Relaxed structures from a DFT study of these cases:
- a 2-atom Sb cluster on Cu(100)
- a single Sb adatom on Cu(100)
- a 3-atom Sb cluster on Cu(100)
- a 4-atom Sb cluster on Cu(100)

They can include metastable forms and reference structures, such as a clean host or a free molecule. Learned potentials proposed many of the starting structures, and made any amorphous part.

A slab (Cu80Sb), relaxed in r2SCAN+rVV10 with the first 32 atoms held:
81
Lattice="10.0709 0 0 0 10.0709 0 0 0 25.6" pbc="T T F"
Cu 0 0 2
Cu 2.518 0 2
Cu 5.035 0 2
Cu 7.553 0 2
Cu 0 2.518 2
Cu 2.518 2.518 2
Cu 5.035 2.518 2
Cu 7.553 2.518 2
Cu 0 5.035 2
Cu 2.518 5.035 2
Cu 5.035 5.035 2
Cu 7.553 5.035 2
Cu 0 7.553 2
Cu 2.518 7.553 2
Cu 5.035 7.553 2
Cu 7.553 7.553 2
Cu 1.259 1.259 3.78
Cu 3.777 1.259 3.78
Cu 6.294 1.259 3.78
Cu 8.812 1.259 3.78
Cu 1.259 3.777 3.78
Cu 3.777 3.777 3.78
Cu 6.294 3.777 3.78
Cu 8.812 3.777 3.78
Cu 1.259 6.294 3.78
Cu 3.777 6.294 3.78
Cu 6.294 6.294 3.78
Cu 8.812 6.294 3.78
Cu 1.259 8.812 3.78
Cu 3.777 8.812 3.78
Cu 6.294 8.812 3.78
Cu 8.812 8.812 3.78
Cu 5.037 0 5.563
Cu 7.552 0 5.563
Cu 0 2.519 5.563
Cu 2.518 2.519 5.563
Cu 5.038 2.52 5.57
Cu 7.551 2.52 5.57
Cu 0 5.034 5.563
Cu 2.518 5.034 5.563
Cu 5.038 5.033 5.571
Cu 7.551 5.033 5.57
Cu 0.003 7.556 5.563
Cu 2.515 7.556 5.563
Cu 5.037 7.553 5.563
Cu 7.552 7.553 5.563
Cu 0.003 10.069 5.563
Cu 2.515 10.069 5.563
Cu 1.259 1.257 7.348
Cu 3.782 1.264 7.347
Cu 8.807 1.264 7.347
Cu 1.259 3.777 7.343
Cu 1.259 6.296 7.348
Cu 3.782 6.29 7.347
Cu 8.807 6.29 7.347
Cu 3.775 8.812 7.348
Cu 6.294 8.812 7.343
Cu 8.814 8.812 7.348
Cu 6.294 1.267 7.357
Cu 3.785 3.777 7.357
Cu 6.294 3.777 7.365
Cu 8.804 3.777 7.357
Cu 6.294 6.286 7.357
Cu 1.259 8.812 7.356
Cu 2.522 0.004 9.074
Cu 10.067 0.004 9.074
Cu 0.015 2.518 9.073
Cu 2.503 2.518 9.073
Cu 4.989 2.472 9.136
Cu 7.599 2.472 9.136
Cu 0.015 5.035 9.073
Cu 2.503 5.035 9.073
Cu 4.989 5.082 9.136
Cu 7.599 5.082 9.136
Cu 2.521 7.55 9.074
Cu 10.067 7.55 9.074
Cu 5.035 7.568 9.073
Cu 7.553 7.568 9.073
Cu 5.036 10.056 9.073
Cu 7.553 10.056 9.073
Sb 6.294 3.777 10.89

A slab (Cu80Sb), relaxed in RPBE with the first 32 atoms held:
81
Lattice="10.3891 0 0 0 10.3891 0 0 0 26.409" pbc="T T F"
Cu 0 0 2.063
Cu 2.598 0 2.063
Cu 5.194 0 2.063
Cu 7.792 0 2.063
Cu 0 2.598 2.063
Cu 2.598 2.598 2.063
Cu 5.194 2.598 2.063
Cu 7.792 2.598 2.063
Cu 0 5.194 2.063
Cu 2.598 5.194 2.063
Cu 5.194 5.194 2.063
Cu 7.792 5.194 2.063
Cu 0 7.792 2.063
Cu 2.598 7.792 2.063
Cu 5.194 7.792 2.063
Cu 7.792 7.792 2.063
Cu 1.299 1.299 3.9
Cu 3.896 1.299 3.9
Cu 6.493 1.299 3.9
Cu 9.091 1.299 3.9
Cu 1.299 3.896 3.9
Cu 3.896 3.896 3.9
Cu 6.493 3.896 3.9
Cu 9.091 3.896 3.9
Cu 1.299 6.493 3.9
Cu 3.896 6.493 3.9
Cu 6.493 6.493 3.9
Cu 9.091 6.493 3.9
Cu 1.299 9.091 3.9
Cu 3.896 9.091 3.9
Cu 6.493 9.091 3.9
Cu 9.091 9.091 3.9
Cu 5.196 0 5.734
Cu 7.791 0 5.734
Cu 0 2.598 5.734
Cu 2.597 2.598 5.734
Cu 5.196 2.599 5.742
Cu 7.79 2.599 5.742
Cu 0 5.194 5.734
Cu 2.597 5.194 5.734
Cu 5.196 5.193 5.742
Cu 7.79 5.193 5.742
Cu 0.002 7.794 5.733
Cu 2.596 7.794 5.734
Cu 5.196 7.792 5.734
Cu 7.791 7.792 5.734
Cu 0.002 10.388 5.733
Cu 2.596 10.387 5.734
Cu 1.299 1.296 7.57
Cu 3.905 1.307 7.574
Cu 6.493 1.309 7.582
Cu 9.082 1.307 7.574
Cu 1.299 3.896 7.565
Cu 3.906 3.896 7.582
Cu 6.493 3.896 7.582
Cu 9.08 3.896 7.582
Cu 1.299 6.496 7.57
Cu 3.905 6.485 7.575
Cu 6.493 6.483 7.582
Cu 9.082 6.485 7.574
Cu 1.299 9.091 7.577
Cu 3.894 9.091 7.57
Cu 6.493 9.091 7.565
Cu 9.093 9.091 7.569
Cu 2.6 0.003 9.341
Cu 10.386 0.003 9.341
Cu 0.016 2.597 9.339
Cu 2.581 2.597 9.339
Cu 0.016 5.195 9.339
Cu 2.581 5.195 9.34
Cu 2.6 7.789 9.341
Cu 5.194 7.808 9.339
Cu 7.793 7.808 9.339
Cu 10.386 7.789 9.341
Cu 5.194 10.373 9.339
Cu 7.793 10.373 9.339
Cu 5.15 2.553 9.422
Cu 7.837 2.553 9.422
Cu 5.15 5.239 9.422
Cu 7.837 5.239 9.422
Sb 6.493 3.896 11.187

A slab (Cu80Sb), relaxed in PBEsol with the first 32 atoms held:
81
Lattice="10.08 0 0 0 10.08 0 0 0 25.623" pbc="T T F"
Cu 0 0 2.002
Cu 2.52 0 2.002
Cu 5.04 0 2.002
Cu 7.56 0 2.002
Cu 0 2.52 2.002
Cu 2.52 2.52 2.002
Cu 5.04 2.52 2.002
Cu 7.56 2.52 2.002
Cu 0 5.04 2.002
Cu 2.52 5.04 2.002
Cu 5.04 5.04 2.002
Cu 7.56 5.04 2.002
Cu 0 7.56 2.002
Cu 2.52 7.56 2.002
Cu 5.04 7.56 2.002
Cu 7.56 7.56 2.002
Cu 1.26 1.26 3.783
Cu 3.78 1.26 3.783
Cu 6.3 1.26 3.783
Cu 8.82 1.26 3.783
Cu 1.26 3.78 3.783
Cu 3.78 3.78 3.783
Cu 6.3 3.78 3.783
Cu 8.82 3.78 3.783
Cu 1.26 6.3 3.783
Cu 3.78 6.3 3.783
Cu 6.3 6.3 3.783
Cu 8.82 6.3 3.783
Cu 1.26 8.82 3.783
Cu 3.78 8.82 3.783
Cu 6.3 8.82 3.783
Cu 8.82 8.82 3.783
Cu 5.041 0 5.565
Cu 7.559 0 5.565
Cu 0 2.521 5.565
Cu 2.52 2.521 5.565
Cu 5.042 2.522 5.572
Cu 7.558 2.522 5.572
Cu 0 5.039 5.565
Cu 2.52 5.039 5.565
Cu 5.042 5.038 5.572
Cu 7.558 5.038 5.572
Cu 0.002 7.562 5.565
Cu 2.518 7.562 5.565
Cu 5.041 7.56 5.565
Cu 7.559 7.56 5.565
Cu 0.002 10.078 5.565
Cu 2.518 10.078 5.565
Cu 1.26 1.259 7.349
Cu 3.785 1.265 7.348
Cu 8.815 1.265 7.347
Cu 1.26 3.78 7.344
Cu 1.26 6.301 7.349
Cu 3.785 6.295 7.348
Cu 8.815 6.295 7.348
Cu 3.779 8.82 7.349
Cu 6.3 8.82 7.344
Cu 8.822 8.82 7.349
Cu 6.3 1.268 7.358
Cu 3.788 3.78 7.358
Cu 6.3 3.78 7.365
Cu 8.812 3.78 7.358
Cu 6.3 6.292 7.358
Cu 1.26 8.82 7.356
Cu 2.523 0.003 9.071
Cu 10.077 0.003 9.071
Cu 0.014 2.52 9.071
Cu 2.506 2.52 9.071
Cu 4.995 2.474 9.135
Cu 7.606 2.475 9.135
Cu 0.014 5.04 9.071
Cu 2.506 5.04 9.071
Cu 4.995 5.085 9.135
Cu 7.605 5.086 9.135
Cu 2.523 7.557 9.071
Cu 5.04 7.574 9.071
Cu 7.56 7.574 9.071
Cu 10.077 7.557 9.071
Cu 5.04 10.066 9.071
Cu 7.56 10.066 9.071
Sb 6.3 3.78 10.875

A slab (Cu80Sb2), relaxed in r2SCAN+rVV10 with the first 32 atoms held:
82
Lattice="10.0709 0 0 0 10.0709 0 0 0 25.6" pbc="T T F"
Cu 0 0 2
Cu 2.518 0 2
Cu 5.035 0 2
Cu 7.553 0 2
Cu 0 2.518 2
Cu 2.518 2.518 2
Cu 5.035 2.518 2
Cu 7.553 2.518 2
Cu 0 5.035 2
Cu 2.518 5.035 2
Cu 5.035 5.035 2
Cu 7.553 5.035 2
Cu 0 7.553 2
Cu 2.518 7.553 2
Cu 5.035 7.553 2
Cu 7.553 7.553 2
Cu 1.259 1.259 3.78
Cu 3.777 1.259 3.78
Cu 6.294 1.259 3.78
Cu 8.812 1.259 3.78
Cu 1.259 3.777 3.78
Cu 3.777 3.777 3.78
Cu 6.294 3.777 3.78
Cu 8.812 3.777 3.78
Cu 1.259 6.294 3.78
Cu 3.777 6.294 3.78
Cu 6.294 6.294 3.78
Cu 8.812 6.294 3.78
Cu 1.259 8.812 3.78
Cu 3.777 8.812 3.78
Cu 6.294 8.812 3.78
Cu 8.812 8.812 3.78
Cu 0 -0.001 5.559
Cu 0 2.52 5.562
Cu 2.52 2.517 5.561
Cu 5.035 2.521 5.556
Cu 7.551 2.517 5.561
Cu 0 5.033 5.562
Cu 2.52 5.036 5.562
Cu 5.035 5.032 5.556
Cu 7.551 5.036 5.562
Cu 0 7.554 5.559
Cu 2.519 7.556 5.569
Cu 5.035 7.559 5.574
Cu 7.552 7.556 5.569
Cu 2.519 10.068 5.569
Cu 5.035 10.065 5.574
Cu 7.552 10.068 5.569
Cu 1.266 1.256 7.342
Cu 8.806 1.256 7.342
Cu 1.257 3.776 7.348
Cu 3.773 3.777 7.336
Cu 6.298 3.777 7.336
Cu 8.814 3.777 7.349
Cu 1.266 6.297 7.342
Cu 8.806 6.297 7.342
Cu 1.268 8.812 7.347
Cu 8.803 8.812 7.347
Cu 3.788 1.247 7.353
Cu 6.283 1.247 7.353
Cu 3.788 6.306 7.353
Cu 6.283 6.306 7.353
Cu 3.79 8.812 7.373
Cu 6.281 8.812 7.373
Cu 2.484 0.046 9.113
Cu 7.587 0.046 9.113
Cu 0 2.512 9.069
Cu 2.522 2.53 9.07
Cu 5.035 2.55 9.065
Cu 7.549 2.53 9.07
Cu 0 5.042 9.069
Cu 2.522 5.023 9.07
Cu 5.035 5.004 9.066
Cu 7.549 5.023 9.07
Cu 2.484 7.507 9.113
Cu 7.588 7.507 9.113
Cu 0 7.555 9.062
Cu 0 10.069 9.062
Cu 5.036 0.08 9.195
Cu 5.036 7.474 9.195
Sb 3.578 8.812 11.017
Sb 6.494 8.812 11.017

A slab (Cu80Sb2), relaxed in RPBE with the first 32 atoms held:
82
Lattice="10.3891 0 0 0 10.3891 0 0 0 26.409" pbc="T T F"
Cu 0 0 2.063
Cu 2.598 0 2.063
Cu 5.194 0 2.063
Cu 7.792 0 2.063
Cu 0 2.598 2.063
Cu 2.598 2.598 2.063
Cu 5.194 2.598 2.063
Cu 7.792 2.598 2.063
Cu 0 5.194 2.063
Cu 2.598 5.194 2.063
Cu 5.194 5.194 2.063
Cu 7.792 5.194 2.063
Cu 0 7.792 2.063
Cu 2.598 7.792 2.063
Cu 5.194 7.792 2.063
Cu 7.792 7.792 2.063
Cu 1.299 1.299 3.9
Cu 3.896 1.299 3.9
Cu 6.493 1.299 3.9
Cu 9.091 1.299 3.9
Cu 1.299 3.896 3.9
Cu 3.896 3.896 3.9
Cu 6.493 3.896 3.9
Cu 9.091 3.896 3.9
Cu 1.299 6.493 3.9
Cu 3.896 6.493 3.9
Cu 6.493 6.493 3.9
Cu 9.091 6.493 3.9
Cu 1.299 9.091 3.9
Cu 3.896 9.091 3.9
Cu 6.493 9.091 3.9
Cu 9.091 9.091 3.9
Cu 0 -0.001 5.731
Cu 0 2.598 5.735
Cu 2.599 2.596 5.733
Cu 5.195 2.601 5.727
Cu 7.791 2.596 5.733
Cu 0 5.194 5.736
Cu 2.599 5.196 5.733
Cu 5.195 5.192 5.727
Cu 7.791 5.196 5.733
Cu 0 7.793 5.731
Cu 2.599 7.795 5.742
Cu 5.195 7.797 5.746
Cu 7.791 7.795 5.742
Cu 2.599 10.386 5.742
Cu 5.195 10.385 5.746
Cu 7.791 10.386 5.742
Cu 1.309 1.292 7.571
Cu 3.909 1.283 7.58
Cu 6.48 1.283 7.58
Cu 9.08 1.292 7.571
Cu 1.296 3.896 7.572
Cu 3.892 3.896 7.556
Cu 6.498 3.896 7.556
Cu 9.094 3.896 7.572
Cu 1.309 6.5 7.571
Cu 3.909 6.509 7.58
Cu 6.48 6.509 7.58
Cu 9.08 6.5 7.571
Cu 1.311 9.091 7.575
Cu 3.912 9.091 7.597
Cu 6.478 9.091 7.597
Cu 9.078 9.091 7.575
Cu 0 2.591 9.338
Cu 2.602 2.61 9.337
Cu 5.195 2.633 9.329
Cu 7.787 2.61 9.337
Cu 0 5.201 9.338
Cu 2.602 5.182 9.337
Cu 5.195 5.16 9.33
Cu 7.787 5.182 9.337
Cu 0 7.795 9.33
Cu 0 10.387 9.33
Cu 2.568 0.045 9.398
Cu 7.821 0.046 9.398
Cu 2.568 7.747 9.398
Cu 7.821 7.747 9.398
Cu 5.195 0.088 9.478
Cu 5.195 7.704 9.479
Sb 3.722 9.091 11.323
Sb 6.668 9.091 11.324

A slab (Cu80Sb2), relaxed in PBEsol with the first 32 atoms held:
82
Lattice="10.08 0 0 0 10.08 0 0 0 25.623" pbc="T T F"
Cu 0 0 2.002
Cu 2.52 0 2.002
Cu 5.04 0 2.002
Cu 7.56 0 2.002
Cu 0 2.52 2.002
Cu 2.52 2.52 2.002
Cu 5.04 2.52 2.002
Cu 7.56 2.52 2.002
Cu 0 5.04 2.002
Cu 2.52 5.04 2.002
Cu 5.04 5.04 2.002
Cu 7.56 5.04 2.002
Cu 0 7.56 2.002
Cu 2.52 7.56 2.002
Cu 5.04 7.56 2.002
Cu 7.56 7.56 2.002
Cu 1.26 1.26 3.783
Cu 3.78 1.26 3.783
Cu 6.3 1.26 3.783
Cu 8.82 1.26 3.783
Cu 1.26 3.78 3.783
Cu 3.78 3.78 3.783
Cu 6.3 3.78 3.783
Cu 8.82 3.78 3.783
Cu 1.26 6.3 3.783
Cu 3.78 6.3 3.783
Cu 6.3 6.3 3.783
Cu 8.82 6.3 3.783
Cu 1.26 8.82 3.783
Cu 3.78 8.82 3.783
Cu 6.3 8.82 3.783
Cu 8.82 8.82 3.783
Cu 0 -0.001 5.562
Cu 0 2.522 5.565
Cu 2.522 2.519 5.564
Cu 5.04 2.523 5.559
Cu 7.558 2.519 5.564
Cu 0 5.038 5.565
Cu 2.522 5.041 5.564
Cu 5.04 5.037 5.559
Cu 7.558 5.041 5.564
Cu 0 7.561 5.562
Cu 2.522 7.563 5.572
Cu 5.04 7.566 5.576
Cu 7.558 7.563 5.572
Cu 2.522 10.077 5.572
Cu 5.04 10.074 5.576
Cu 7.558 10.077 5.572
Cu 1.266 1.257 7.344
Cu 8.814 1.257 7.344
Cu 1.258 3.78 7.35
Cu 3.777 3.78 7.337
Cu 6.303 3.78 7.337
Cu 8.822 3.78 7.35
Cu 1.266 6.303 7.345
Cu 8.814 6.303 7.345
Cu 1.269 8.82 7.35
Cu 8.811 8.82 7.35
Cu 3.791 1.248 7.355
Cu 6.289 1.248 7.355
Cu 3.791 6.312 7.355
Cu 6.289 6.312 7.355
Cu 3.793 8.82 7.377
Cu 6.287 8.82 7.377
Cu 2.486 0.046 9.114
Cu 7.594 0.046 9.114
Cu 0 2.514 9.067
Cu 2.525 2.532 9.069
Cu 7.555 2.532 9.069
Cu 5.04 2.551 9.064
Cu 0 5.046 9.067
Cu 2.525 5.028 9.069
Cu 5.04 5.009 9.064
Cu 7.555 5.028 9.069
Cu 2.486 7.514 9.115
Cu 7.595 7.514 9.115
Cu 0 7.563 9.063
Cu 0 10.077 9.063
Cu 5.04 0.081 9.194
Cu 5.04 7.479 9.194
Sb 3.588 8.82 11.004
Sb 6.492 8.82 11.004

A slab (Cu80Sb3), relaxed in r2SCAN+rVV10 with the first 32 atoms held:
83
Lattice="10.0709 0 0 0 10.0709 0 0 0 25.6" pbc="T T F"
Cu 0 0 2
Cu 2.518 0 2
Cu 5.035 0 2
Cu 7.553 0 2
Cu 0 2.518 2
Cu 2.518 2.518 2
Cu 5.035 2.518 2
Cu 7.553 2.518 2
Cu 0 5.035 2
Cu 2.518 5.035 2
Cu 5.035 5.035 2
Cu 7.553 5.035 2
Cu 0 7.553 2
Cu 2.518 7.553 2
Cu 5.035 7.553 2
Cu 7.553 7.553 2
Cu 1.259 1.259 3.78
Cu 3.777 1.259 3.78
Cu 6.294 1.259 3.78
Cu 8.812 1.259 3.78
Cu 1.259 3.777 3.78
Cu 3.777 3.777 3.78
Cu 6.294 3.777 3.78
Cu 8.812 3.777 3.78
Cu 1.259 6.294 3.78
Cu 3.777 6.294 3.78
Cu 6.294 6.294 3.78
Cu 8.812 6.294 3.78
Cu 1.259 8.812 3.78
Cu 3.777 8.812 3.78
Cu 6.294 8.812 3.78
Cu 8.812 8.812 3.78
Cu 0.001 0.002 5.569
Cu 2.527 0.001 5.559
Cu 5.042 0.006 5.564
Cu 7.555 0.005 5.571
Cu 0.001 2.513 5.566
Cu 2.516 2.515 5.557
Cu 5.041 2.52 5.571
Cu 7.553 2.517 5.575
Cu 2.51 5.034 5.563
Cu 5.037 5.036 5.57
Cu 7.548 5.037 5.566
Cu 10.064 5.029 5.564
Cu 10.069 7.545 5.562
Cu 2.517 7.552 5.556
Cu 5.037 7.562 5.559
Cu 7.551 7.552 5.557
Cu 1.261 1.247 7.341
Cu 1.243 3.764 7.344
Cu 3.781 3.774 7.341
Cu 3.766 6.3 7.333
Cu 6.282 6.296 7.341
Cu 8.8 6.279 7.344
Cu 1.264 8.801 7.333
Cu 3.789 8.825 7.34
Cu 8.81 8.816 7.341
Cu 3.803 1.275 7.35
Cu 6.314 1.279 7.374
Cu 8.803 1.265 7.37
Cu 6.301 3.767 7.37
Cu 8.793 3.757 7.36
Cu 1.252 6.288 7.351
Cu 6.31 8.838 7.351
Cu 2.537 0.005 9.065
Cu 0.048 2.529 9.121
Cu 2.512 2.514 9.063
Cu 2.481 5.026 9.072
Cu 10.057 5.022 9.081
Cu 4.95 5.098 9.098
Cu 7.564 5.083 9.121
Cu 7.549 7.547 9.063
Cu 10.061 7.517 9.072
Cu 2.521 7.557 9.065
Cu 5.04 7.573 9.065
Cu 0.063 9.986 9.098
Cu 5.021 10.056 9.103
Cu 4.988 2.547 9.172
Cu 7.582 10.024 9.172
Cu 7.6 2.565 9.251
Sb 9.1 1.143 11.039
Sb 6.178 4.064 11.039
Sb 6.125 1.089 11.136

A slab (Cu80Sb3), relaxed in r2SCAN+rVV10 with the first 32 atoms held:
83
Lattice="10.0709 0 0 0 10.0709 0 0 0 25.6" pbc="T T F"
Cu 0 0 2
Cu 2.518 0 2
Cu 5.035 0 2
Cu 7.553 0 2
Cu 0 2.518 2
Cu 2.518 2.518 2
Cu 5.035 2.518 2
Cu 7.553 2.518 2
Cu 0 5.035 2
Cu 2.518 5.035 2
Cu 5.035 5.035 2
Cu 7.553 5.035 2
Cu 0 7.553 2
Cu 2.518 7.553 2
Cu 5.035 7.553 2
Cu 7.553 7.553 2
Cu 1.259 1.259 3.78
Cu 3.777 1.259 3.78
Cu 6.294 1.259 3.78
Cu 8.812 1.259 3.78
Cu 1.259 3.777 3.78
Cu 3.777 3.777 3.78
Cu 6.294 3.777 3.78
Cu 8.812 3.777 3.78
Cu 1.259 6.294 3.78
Cu 3.777 6.294 3.78
Cu 6.294 6.294 3.78
Cu 8.812 6.294 3.78
Cu 1.259 8.812 3.78
Cu 3.777 8.812 3.78
Cu 6.294 8.812 3.78
Cu 8.812 8.812 3.78
Cu 2.522 0.003 5.561
Cu 7.552 0.003 5.569
Cu 10.07 0.007 5.561
Cu 0 2.517 5.558
Cu 2.512 2.515 5.554
Cu 5.038 2.516 5.573
Cu 7.548 2.516 5.573
Cu 2.519 5.034 5.559
Cu 5.037 5.035 5.569
Cu 7.552 5.035 5.575
Cu 10.067 5.034 5.567
Cu -0.001 7.552 5.569
Cu 2.522 7.555 5.559
Cu 5.037 7.554 5.558
Cu 7.554 7.552 5.565
Cu 5.038 10.069 5.566
Cu 1.258 1.258 7.335
Cu 1.246 3.791 7.338
Cu 3.781 3.758 7.344
Cu 1.259 6.299 7.345
Cu 3.782 6.285 7.336
Cu 8.813 6.289 7.35
Cu 1.256 8.806 7.341
Cu 3.787 8.822 7.343
Cu 8.814 8.817 7.346
Cu 3.788 1.266 7.355
Cu 6.286 1.264 7.366
Cu 8.792 1.273 7.357
Cu 6.296 3.765 7.366
Cu 8.798 3.772 7.362
Cu 6.301 6.292 7.35
Cu 6.309 8.812 7.352
Cu 0.014 0.017 9.07
Cu 2.506 0.001 9.065
Cu 0.014 2.511 9.065
Cu 2.478 2.524 9.062
Cu 0.051 5.013 9.133
Cu 2.522 5.03 9.069
Cu 4.98 5.048 9.101
Cu 7.549 5.029 9.128
Cu 5.035 7.547 9.06
Cu 0.044 7.595 9.121
Cu 2.541 7.554 9.063
Cu 7.542 7.582 9.13
Cu 5.001 10.034 9.123
Cu 7.6 10.053 9.121
Cu 4.954 2.51 9.195
Cu 7.594 2.512 9.201
Sb 8.864 6.318 10.947
Sb 6.303 1.06 11.045
Sb 6.197 3.97 11.083

A slab (Cu80Sb3), relaxed in r2SCAN+rVV10 with the first 32 atoms held:
83
Lattice="10.0709 0 0 0 10.0709 0 0 0 25.6" pbc="T T F"
Cu 0 0 2
Cu 2.518 0 2
Cu 5.035 0 2
Cu 7.553 0 2
Cu 0 2.518 2
Cu 2.518 2.518 2
Cu 5.035 2.518 2
Cu 7.553 2.518 2
Cu 0 5.035 2
Cu 2.518 5.035 2
Cu 5.035 5.035 2
Cu 7.553 5.035 2
Cu 0 7.553 2
Cu 2.518 7.553 2
Cu 5.035 7.553 2
Cu 7.553 7.553 2
Cu 1.259 1.259 3.78
Cu 3.777 1.259 3.78
Cu 6.294 1.259 3.78
Cu 8.812 1.259 3.78
Cu 1.259 3.777 3.78
Cu 3.777 3.777 3.78
Cu 6.294 3.777 3.78
Cu 8.812 3.777 3.78
Cu 1.259 6.294 3.78
Cu 3.777 6.294 3.78
Cu 6.294 6.294 3.78
Cu 8.812 6.294 3.78
Cu 1.259 8.812 3.78
Cu 3.777 8.812 3.78
Cu 6.294 8.812 3.78
Cu 8.812 8.812 3.78
Cu 7.553 0.002 5.562
Cu 2.518 2.516 5.56
Cu 5.041 2.518 5.562
Cu 7.553 2.526 5.562
Cu 10.065 2.518 5.561
Cu 2.518 5.04 5.561
Cu 5.037 5.038 5.565
Cu 7.553 5.035 5.573
Cu 10.069 5.038 5.565
Cu 0.002 7.554 5.568
Cu 2.518 7.553 5.565
Cu 5.033 7.554 5.568
Cu 7.553 7.554 5.577
Cu 0 10.068 5.566
Cu 2.518 10.06 5.559
Cu 5.036 10.069 5.566
Cu 1.268 1.254 7.332
Cu 3.768 1.254 7.333
Cu 6.289 1.269 7.343
Cu 8.817 1.269 7.343
Cu 1.265 3.763 7.34
Cu 3.771 3.763 7.34
Cu 1.261 6.284 7.348
Cu 3.775 6.284 7.348
Cu 6.28 3.777 7.364
Cu 8.826 3.777 7.364
Cu 6.293 6.293 7.365
Cu 8.814 6.293 7.365
Cu 1.274 8.828 7.368
Cu 3.761 8.828 7.368
Cu 6.28 8.822 7.354
Cu 8.826 8.822 7.354
Cu 7.553 0.005 9.067
Cu 2.518 2.474 9.106
Cu 5.06 2.538 9.132
Cu 7.553 2.518 9.082
Cu 10.046 2.537 9.132
Cu 2.518 5.046 9.115
Cu 7.553 5.03 9.088
Cu 0.007 5.051 9.101
Cu 5.029 5.051 9.101
Cu 2.518 7.528 9.079
Cu 0.008 7.561 9.081
Cu 5.028 7.561 9.081
Cu 7.553 7.566 9.077
Cu 5.058 10.068 9.104
Cu 10.049 10.068 9.103
Cu 2.518 10.019 9.221
Sb 1.019 1.204 11.151
Sb 4.017 1.207 11.152
Sb 2.515 3.777 11.33

A slab (Cu80Sb3), relaxed in r2SCAN+rVV10 with the first 32 atoms held:
83
Lattice="10.0709 0 0 0 10.0709 0 0 0 25.6" pbc="T T F"
Cu 0 0 2
Cu 2.518 0 2
Cu 5.035 0 2
Cu 7.553 0 2
Cu 0 2.518 2
Cu 2.518 2.518 2
Cu 5.035 2.518 2
Cu 7.553 2.518 2
Cu 0 5.035 2
Cu 2.518 5.035 2
Cu 5.035 5.035 2
Cu 7.553 5.035 2
Cu 0 7.553 2
Cu 2.518 7.553 2
Cu 5.035 7.553 2
Cu 7.553 7.553 2
Cu 1.259 1.259 3.78
Cu 3.777 1.259 3.78
Cu 6.294 1.259 3.78
Cu 8.812 1.259 3.78
Cu 1.259 3.777 3.78
Cu 3.777 3.777 3.78
Cu 6.294 3.777 3.78
Cu 8.812 3.777 3.78
Cu 1.259 6.294 3.78
Cu 3.777 6.294 3.78
Cu 6.294 6.294 3.78
Cu 8.812 6.294 3.78
Cu 1.259 8.812 3.78
Cu 3.777 8.812 3.78
Cu 6.294 8.812 3.78
Cu 8.812 8.812 3.78
Cu 5.04 0.001 5.566
Cu 7.551 0 5.569
Cu 0.001 2.517 5.557
Cu 2.52 2.51 5.563
Cu 5.038 2.516 5.557
Cu 7.552 2.526 5.558
Cu 2.518 5.038 5.569
Cu 5.035 5.04 5.571
Cu 7.548 5.04 5.564
Cu 10.063 5.037 5.559
Cu 2.516 7.549 5.566
Cu 0.002 7.551 5.556
Cu 5.036 7.553 5.575
Cu 7.548 7.554 5.57
Cu 0.008 10.069 5.563
Cu 2.523 10.066 5.564
Cu 3.787 1.244 7.345
Cu 6.305 1.259 7.34
Cu 8.821 1.263 7.333
Cu 1.255 3.768 7.333
Cu 3.78 3.782 7.341
Cu 8.801 3.788 7.34
Cu 1.258 6.284 7.34
Cu 1.274 8.801 7.345
Cu 8.807 8.809 7.341
Cu 1.264 1.254 7.352
Cu 6.279 3.801 7.35
Cu 3.788 6.302 7.368
Cu 6.277 6.312 7.373
Cu 8.787 6.31 7.35
Cu 3.794 8.794 7.359
Cu 6.287 8.8 7.368
Cu 5.026 0.046 9.121
Cu 7.632 0.059 9.095
Cu 2.527 2.487 9.072
Cu 5.039 2.511 9.063
Cu 7.548 2.533 9.064
Cu 10.066 2.523 9.064
Cu 2.459 4.957 9.096
Cu 7.571 5.017 9.102
Cu 10.055 5.042 9.065
Cu 0.007 7.55 9.063
Cu 2.472 7.563 9.121
Cu 0.031 10.062 9.072
Cu 2.529 10.06 9.081
Cu 5.008 4.987 9.172
Cu 4.989 7.6 9.248
Cu 7.602 7.58 9.172
Sb 3.494 6.178 11.038
Sb 6.41 9.094 11.039
Sb 6.469 6.119 11.134
